{"compound": "In3Al2N3P2", "space_group": "Cm", "method": "HSEsol", "computed E_gap [eV]": 0.40}
{"compound": "V5Sn", "space_group": "Cmmm", "method": "TM", "computed E_gap [eV]": 0.00}
{"compound": "Nb6CP2", "space_group": "C2/m", "method": "HSE06", "computed E_gap [eV]": 0.00}
{"compound": "Rb2TaF2Br4", "space_group": "C2/m", "system": "(110) face, 5.9 Å slab", "method": "HSE03+SOC", "computed E_gap [eV]": 0.00}
{"compound": "Ba2AuN", "space_group": "R3m", "system": "(11-20) surface, 4.0 Å film", "method": "HSE06", "computed E_gap [eV]": 1.75}
{"compound": "Mg6Rh2Pd", "space_group": "P-3m1", "system": "(10-10) surface, 7.8 Å film", "method": "HSE06", "computed E_gap [eV]": 0.00}
{"compound": "SrCaPdGa", "space_group": "Amm2", "system": "(110) face, 10.7 Å slab", "method": "HSEsol", "computed E_gap [eV]": 0.00}
{"compound": "NbMo", "space_group": "Fd-3m", "system": "(110) surface, 9.0 Å film", "method": "HSE06", "computed E_gap [eV]": 0.00}
{"compound": "NaLiZnSe2", "space_group": "C2/m", "system": "(110) face, 3.8 Å slab", "method": "HSE06", "computed E_gap [eV]": 3.54}
{"compound": "lithium orthogermanate", "space_group": "Cmcm", "method": "mBEEF", "computed E_gap [eV]": 5.23}
{"compound": "Fe2PdNi", "space_group": "I4/mmm", "system": "(100) face, 5.4 Å slab", "method": "PBEsol", "computed E_gap [eV]": 0.00}
{"compound": "germanium disulphide", "space_group": "Fdd2", "method": "HSE06", "remark": "doubtful: it relaxed to a cell whose proportions differ from the given one's by over 8%", "computed E_gap [eV]": 3.54, "measured": "GeS2 (amorphous): optical gap 3.15 eV"}
{"compound": "InAlNSb", "space_group": "P3m1", "system": "(11-20) face, 5.8 Å slab", "method": "r2SCAN", "remark": "doubtful: the gap is so narrow that the bands may be crossed or inverted", "computed E_gap [eV]": 0.12}
{"compound": "MgLa2MnO6", "space_group": "R-3", "system": "(11-20) face, 11.0 Å slab", "method": "HISS", "computed E_gap [eV]": 3.84}
{"compound": "ordered Sn0.25Ge0.75", "space_group": "Imm2", "system": "(110) face, H-terminated 11.9 Å slab", "method": "HSE06", "computed E_gap [eV]": 1.07}
{"compound": "orthorhombic CaZrO3", "space_group": "Pnma", "method": "HSE03", "computed E_gap [eV]": 5.42}
{"compound": "CaAu3Zn3", "space_group": "P63/m", "system": "(0001) face, 6.3 Å slab", "method": "HSE12", "computed E_gap [eV]": 0.00}
{"compound": "Sr3Ca3HfO8", "space_group": "C2/m", "method": "LDA", "computed E_gap [eV]": 3.76}
{"compound": "Ta2MoZnGa", "space_group": "Pmc21", "method": "SG4", "computed E_gap [eV]": 0.00}
{"compound": "NaCaClBr2", "space_group": "Cmcm", "method": "HSE06", "computed E_gap [eV]": 5.43}
{"compound": "CuInSn", "system": "slab model of the (101) surface, roughly 11 Å in thickness, a {111} face of the cubic parent, outermost indium substituted with gold", "method": "HSE06", "computed E_gap [eV]": 0.00}
{"compound": "ordered Hf0.5Zr0.5VSe4", "space_group": "C2/m", "method": "r2SCAN", "computed E_gap [eV]": 0.00}
{"compound": "Au4Ag5", "space_group": "I4/mmm", "system": "(110) surface, 6.1 Å film", "method": "TASK", "computed E_gap [eV]": 0.00}
{"compound": "TiNb", "space_group": "I4/mmm", "method": "HSE06", "computed E_gap [eV]": 0.00}
{"compound": "Ba2SbSnP", "space_group": "P21/m", "method": "HSE06", "computed E_gap [eV]": 0.41}
{"compound": "CaBi2O4", "space_group": "Fdd2", "system": "(110) face, 8.2 Å slab", "method": "HSE12s", "computed E_gap [eV]": 2.63}
{"compound": "LaSbP2", "space_group": "Cm", "system": "(010) surface, 11.9 Å film", "method": "HSE06", "remark": "doubtful: the cells may differ in a second way, such as a distortion that only some of them made, so their differences needn't come from the stated change", "computed E_gap [eV]": 0.39}
{"compound": "Ir2Pt", "system": "slab model of the (010) surface, ~12 Å thick", "method": "HSEsol", "computed E_gap [eV]": 0.00}
{"compound": "Sc3As2S", "space_group": "P-3m1", "method": "HSE06", "computed E_gap [eV]": 0.00}
{"compound": "Mg2CaZnO4", "space_group": "Pmm2", "method": "DD-RSH-CAM", "computed E_gap [eV]": 5.73}
{"compound": "YCo4Sn6", "space_group": "I-42m", "method": "r2SCAN+rVV10", "computed E_gap [eV]": 0.00}
{"compound": "KNaZnO2", "space_group": "C2/c", "system": "(001) surface, 8.9 Å film", "method": "HSE06", "computed E_gap [eV]": 3.00}